DFT results

Sn₄Au₃MgLa₂ (#115) by DFT-r2SCAN -> D(E_F) with spin-orbit interaction 0.34 per eV per atom
Hf2MnAg (P4/mmm) by DFT-r2SCAN -> λ at the reflectance dip 610 nm, R_min at the reflectivity dip 47 %
SrMnP2O7 (P21/c) by r²SCAN+U -> effective mass of electrons 0.59 m_0
Pt₂TaMg (#123) by DFT-r2SCAN -> nearest-neighbour Mg–Pt distance 2.78 Å, nearest-neighbour Ta–Pt distance 2.80 Å